Computed values

LAK on r2SCAN geometries predicts that a Ga atom (bonded to 4 O; 3.87 Å from the defect) (the lower in coupling of 2 such) at an O vacancy holding one H (charge -1; as H on metal; the missing O was bonded to 3 Ga; nearest metals Ga at 1.6 Å, Ga at 1.8 Å, Ga at 2.1 Å, Ga at 3.4 Å and Ga at 3.4 Å) in gallium zinc oxide (amorphous, 5 Ga per 1 Zn) (remark: such values missed their lab check; a learned potential made the glass; metals trap two of the electrons, and in HSE06 such forms are almost never as stable as charge +1) has a quadrupole coupling C_Q of ⁷¹Ga of 8.0 MHz.

ωB97M-V//PBE0-D3(BJ) gives the gas-phase reaction CoCp(CO)(PF3) → CoCp(CO) + PF3 (remark: this method missed its lab check; unsure, as CCSD(T) disagrees) a bond dissociation enthalpy at 298 K of 110.8 kJ/mol, a Gibbs energy of reaction at 298 K and 1 bar of 54 kJ/mol, a Gibbs energy of reaction at 500 K and 1 bar of 14 kJ/mol and a Gibbs energy of reaction at 700 K and 1 bar of -25 kJ/mol.

PBE0-D3(BJ) on r2SCAN+rVV10 geometries predicts that one HF molecule in hydrogenated amorphous silicon carbonitride (SiCN:H) with 39% H (modelled as Si36N22C28H54) (at one cell's lowest site, centred 1.89 Å from the nearest atom of the undisturbed glass, closest contact H to N 1.34 Å) (remark: not checked against measurements; the glass is a bond-switching model; for the intact gas, which may also react with the glass) has a solution energy (from the free gas, negative if bound) of -0.63 eV.

B2GP-PLYP-D3(BJ)//ωB97X-D3(BJ) predicts that the gas-phase dissociative electron attachment e⁻ + SiF(OMe)2 → SiF(OMe) + OCH3⁻ (remark: not checked against measurements) has a thermochemical threshold energy at 0 K of 1.35 eV.

ωB97M-V//r2SCAN+rVV10 predicts that the reaction Hf* + 4 F* + 4 HCl(g) → Hf vacancy + HfCl4(g) + 4 HF(g) at a top Hf atom (originally bonded to 6 F) on amorphous HfOF2 (1.39 nm² cell) (remark: r2SCAN+rVV10 missed its lab check on which materials etch; one site of one small amorphous model) has an overall reaction energy per atom removed of 3.81 eV.

GGA-PBEsol gives F randomly substituted for C in cubic TaC in Fm3̄m (2.9 per 100 lattice sites, or 6% of the C sites) a root-mean-square displacement of the atoms from their lattice sites of 0.10 Å and a largest principal strain against the perfect crystal at equal volume (in any cell, uncertain by up to 2 points) of 0.2 %.

harmonic transition-state theory on r2SCAN+rVV10//rev-vdW-DF2 predicts that the elementary step Al(CH₃CH(CH₂)CH₃)3Cl* → Al(CH₃CH(CH₂)CH₃)2Cl* + CH₃CH(CH₂)CH₃* over the Al–Co-terminated (110) surface of CoAl (remark: the same calculation in rev-vdW-DF2 missed its lab check on barriers; an earlier saddle may be higher; the slab's lower magnetic state isn't used) has a log10 of the forward rate constant in s⁻¹ (200 °C) of 7.8, a log10 of the forward rate constant in s⁻¹ (300 °C) of 8.7, a log10 of the forward rate constant in s⁻¹ (400 °C) of 9.3 and a log10 of the backward rate constant in s⁻¹ (300 °C, per site at unit coverages) of -2.6.

TASK on r2SCAN geometries gives β-Ga₂O₃ (space group C2/m) doped with 6.3×10²⁰ cm⁻³ Si substituting for 1.67% of the Ga (periodic array of neutral dopants, site beside 4 O, at the undoped r2SCAN lattice, no spin-orbit coupling) (remark: the same calculation in HSE06 missed its lab check) a Fermi level above the valence band edge of 4.809 eV, a rise of the absorption edge of 0.758 eV, an optical effective mass of the electrons of 0.408 m_e and a unscreened plasma energy of 1.46 eV.

HISS gives Sn_Ga + H near the interface of amorphous Al₂O₃ on amorphous InGaZnO₄ (2.5 Å into the amorphous InGaZnO4 from interface 1) (remark: one site in one model; includes a wider rearrangement of the stack; not checked against measurements) a binding energy (positive if bound) relative to a free H atom (Fermi level at the VBM of amorphous InGaZnO4) of 6.20 eV, a binding energy (positive if bound) relative to a free H atom (Fermi level at mid-gap of amorphous InGaZnO4) of 4.43 eV and a binding energy (positive if bound) relative to a free H atom (Fermi level at the CBM of amorphous InGaZnO4) of 2.65 eV.

optB86b-vdW on r2SCAN geometries gives ruthenium diffusion via vacancies in orthorhombic Mo₂C in Pbcn (on Mo's site, paired with a vacancy of Mo, axes a < c < b, rich limits set by the pure elements or spontaneous vacancies, ignoring other compounds) (remark: the same calculation in r2SCAN missed its lab check; a lower path may be missing; diffusion in real samples may be far faster) an activation energy of diffusion with equilibrium vacancies (Mo-rich) of 5.12 eV and an activation energy of diffusion with equilibrium vacancies (C-rich) of 4.84 eV.

rev-vdW-DF2 gives an isolated Ni atom on 2×1-reconstructed Si(100) with each dimer atom capped by one Cl (remark: the same calculation in r2SCAN+rVV10 missed its lab check on metal adatoms; it lies within the top layers, so is no ordinary adatom; the program warned about an electronic state) an adsorption energy from the free atom (negative if bound) of -4.147 eV.

LC-ωPBE-D3(BJ)/SMD//B3LYP-D4 with no outer waters predicts that the aqueous equilibrium [Co(H2O)6]³⁺ + F⁻ ⇌ [CoF(H2O)5]²⁺ + H2O (remark: the same calculation in ωB97M-V/SMD missed its lab check; the method's mean absolute error on like measurements is 8.8 log units) has a log10 of the binding constant at 25 °C of 21.7.

DD-RSH-CAM gives interstitial Pd in bixbyite In2O3 in Ia-3 (remark: a lower state may be missing; a charge may not be stable; this method missed its lab check on levels) an emission width at 300 K (electron capture at charge +3) of 0.77 eV.

r²SCAN predicts that the asymmetric 35.4° grain boundary (1 -4 1)/(-11 -4 5) (Σ27) in fcc Ir has an excess volume per area of 0.39 Å and a shortest Ir-Ir distance of 2.48 Å.

PBEsol with a finer k-mesh on r2SCAN+rVV10 geometries predicts that a wurtzite ZnO(0001) film sandwiched between two Au(111) electrodes under short-circuit boundary conditions (8 cation planes thick, fcc Au strained to fit the film, abrupt single-domain model) (remark: the same calculation in HSE06 missed its lab check; an electrode reconstructed; carriers spilled into the film in r2SCAN+rVV10, so barriers and fields reflect a pinned band edge, not the interface) has an electron barrier (interface that the polarization points away from) of 0.25 eV, an electron barrier (interface that the polarization points toward) of -0.19 eV, a hole barrier (interface that the polarization points away from) of 0.47 eV and a hole barrier (interface that the polarization points toward) of 0.91 eV.

ωB97M-V/SMD//B3LYP-D4 predicts that the aqueous oxidation of the Ge-H bond of GeH(GeH3)2-H (a cluster model of germanium) by Br2 (3 further explicit waters, etchant at 1 mol/L) (remark: this method missed its lab check) has an electronic energy of the reactant complex relative to the separated reactants of -0.3 kJ/mol and an electronic energy of the product complex relative to the separated reactants of -278.3 kJ/mol.